Formula  Symmetry  Method  Mean atomic volume [Å³/atom]
CrNb3C4  Pm-3m, cubic  DFT (PBEsol)  10.5
ReOF2  C2/m  r2SCAN+rVV10  13.6
Rb3KTe2Br8I4  Pm, monoclinic  DFT (PBEsol)  37.1
RhLiS2  P-3m1, trigonal  HSE12s  15.5
Ga2InCdZn2  P4mm, tetragonal  PET-MAD-S 1.6 (machine-learned potential)  19.0
MnFe5  P1  MACE-MPA-0 (machine-learned potential)  10.4
Ga5As3Se3  Pmm2, orthorhombic  DFT (LDA)  23.2
ScLiI4  C2/m, monoclinic  rVV10  34.1
ScCu3Ag2  R3m  DFT (r2SCAN)  15.1
AlLu3N  Pm-3m, cubic  MACE-MPA-0 (machine-learned potential)  20.0
PbSn3MgSe5  Cm, monoclinic  DFT (r2SCAN)  26.7
NiCo  P-6m2, hexagonal  TPSS  10.5